Crystal  Symmetry  Case  Theory  Remark  Result
cadmium diphosphate  No. 2  holes  r²SCAN + spin-orbit coupling  -  (S²σ/τ)_max at room temperature 9.5 ×10¹⁰ W/(m K² s); (S²σ/τ)_max at T = 600 K 19 ×10¹⁰ W/(m K² s); (S²σ/τ)_max at T = 900 K 21 ×10¹⁰ W/(m K² s)
NaCl-type praseodymium monobismuthide  -  holes  r²SCAN + spin-orbit coupling  The undoped crystal's own electrons and holes change the coefficient by 10 μV/K or more up to 10²⁰ per cm³ at 300 K, up to 10²¹ at 600 K and up to 10²¹ at 900 K, and the second set's often at heavier doping and lower temperature too. Those values, of which some even have their sign reversed, hang on the overlap, and on giving electrons and holes the same relaxation time. r2SCAN can close a real gap. In the DFT code and without spin-orbit coupling, HSE06 gives these bands no gap  (S²σ/τ)_max at room temperature 1.8 ×10¹⁰ W/(m K² s); (S²σ/τ)_max at T = 600 K 4.0 ×10¹⁰ W/(m K² s); (S²σ/τ)_max at T = 900 K 5.7 ×10¹⁰ W/(m K² s)
Ge₃S₂Se  No. 11  holes  HSE06 + spin-orbit coupling  -  (S²σ/τ)_max at room temperature 4.6 ×10¹⁰ W/(m K² s); (S²σ/τ)_max at T = 600 K 13 ×10¹⁰ W/(m K² s); (S²σ/τ)_max at T = 900 K 24 ×10¹⁰ W/(m K² s)
SrCaAs2  P-62m  electrons  HSE06 + spin-orbit coupling  -  (S²σ/τ)_max at room temperature 45 ×10¹⁰ W/(m K² s); (S²σ/τ)_max at T = 600 K 76 ×10¹⁰ W/(m K² s); (S²σ/τ)_max at T = 900 K 100 ×10¹⁰ W/(m K² s)
Ag₂MgS₄Si  No. 121  holes  HSE06 + spin-orbit coupling  -  (S²σ/τ)_max at room temperature 11 ×10¹⁰ W/(m K² s); (S²σ/τ)_max at T = 600 K 31 ×10¹⁰ W/(m K² s); (S²σ/τ)_max at T = 900 K 42 ×10¹⁰ W/(m K² s)
BaGa₂O₁₄P₄  No. 2  negative charge carriers (e⁻)  HSE06 + spin-orbit coupling  -  (S²σ/τ)_max at room temperature 3.0 ×10¹⁰ W/(m K² s); (S²σ/τ)_max at T = 600 K 8.2 ×10¹⁰ W/(m K² s); (S²σ/τ)_max at T = 900 K 14 ×10¹⁰ W/(m K² s)
AlAuTe₂  No. 49  negative charge carriers (e⁻)  r²SCAN + spin-orbit coupling  -  maximum PF/τ at 900 K with a Seebeck coefficient of at least 100 μV/K in magnitude 13 ×10¹⁰ W/(m K² s)
lithium monoarsenide  No. 14  negative charge carriers (e⁻)  HSE06 + spin-orbit coupling  -  (S²σ/τ)_max at room temperature 8.4 ×10¹⁰ W/(m K² s); (S²σ/τ)_max at T = 600 K 22 ×10¹⁰ W/(m K² s); (S²σ/τ)_max at T = 900 K 37 ×10¹⁰ W/(m K² s)